Computed values

Task: estimate the rev-vdW-DF2//r2SCAN+rVV10 result for the reaction Cl(g) → Cl(surface) on initially bare Au(100), after adsorbing 8.9 Cl per nm² (1.34 nm² cell) (remark: r2SCAN+rVV10 missed its lab check; a rebuilt layer, which a real surface needn't reach).
Answer: mean reaction energy (from zero up to this coverage) -2.38 eV

Task: estimate the rev-vdW-DF2//r2SCAN+rVV10 result for the reaction 1/2 S2(g) → S(surface) on silicon (100) surface, initially bare with p(2×2) buckled dimers, with 0.8 × 10¹⁴ S atoms/cm² adsorbed (1.18 nm^2 surface supercell) (remark: r2SCAN+rVV10 missed its lab check on metals).
Answer: mean reaction energy (from zero up to this coverage) -2.35 eV

Q: What does HSE06//r2SCAN+rVV10 give for the reaction HCl(g) → Cl(surface) + 1/2 H2(g) on Cl adsorbed on clean GaN(10-10), coverage 4.1 nm⁻² (0.99 nm^2 surface supercell) (remark: not checked against measurements)?
A: The mean reaction energy (from zero up to this coverage) is -0.38 eV.

Q: What does rev-vdW-DF2//r2SCAN+rVV10 give for the reaction I(g) → I(surface) on germanium (100) surface, initially bare with p(2×2) buckled dimers, with 6.3 × 10¹⁴ I atoms/cm² adsorbed (1.28 nm^2 surface supercell) (remark: r2SCAN+rVV10 missed its lab check on metals)?
A: The mean reaction energy (from zero up to this coverage) is -2.48 eV.